formula & space group & theory & computed direct–fundamental bandgap difference (optimally tuned hybrid functional) [eV] \\
\hline
tetragonal TlInSe$_{2}$ & I4/mcm, #140 & an optimally tuned hybrid (PBE-based, with a spin-orbit correction) & 0.00 \\
Na2AgSb & Cmcm & an optimally tuned hybrid (PBE-based, with a spin-orbit correction) & 0.06 \\
Sn3GeO8 & Cmmm & an optimally tuned hybrid (PBE-based, with a spin-orbit correction) & 0.00 \\
KWO$_{3}$F & P2$_{1}$/m, #11 & an optimally tuned hybrid (PBE-based, with a spin-orbit correction) & 0.00 \\
anorpiment (As$_{2}$S$_{3}$) & P-1, #2 & an optimally tuned hybrid (PBE-based, with a spin-orbit correction) & 0.26 \\
ZnAl$_{6}$As$_{4}$Se$_{4}$ & I-42m, #121 & an optimally tuned hybrid (PBE-based, with a spin-orbit correction) & 0.00 \\
Cd3In3As2PSe3 & Cm & an optimally tuned hybrid (PBE-based, with a spin-orbit correction) & 0.00 \\
ordered MgIn$_{2}$Se$_{0.5}$S$_{3.5}$ & Cm, #8 & an optimally tuned hybrid (PBE-based, with a spin-orbit correction) & 0.00 \\